- tetragonal Ti2WB2(1 0 0) surface (space group P4/mbm), 9.0 Å film: r²SCAN specific surface energy 3.54 J/m^2
- monoclinic Hf4NiGe4(1 1 0) surface (space group C2/m), 3.5 Å film: HSE (remark: doubtful: it includes the strain energy of another functional's geometry) specific surface energy 2.08 J/m^2
- rhombohedral Ti6GaC(11-20) surface (space group R-3), 11.6 Å film: vdW-DF2 (remark: doubtful: it includes the strain energy of another functional's geometry) specific surface energy 1.77 J/m^2
- orthorhombic Ca2GeS4(0 0 1) surface (space group Fddd), 3.8 Å film: GGA-PBEsol specific surface energy 0.43 J/m^2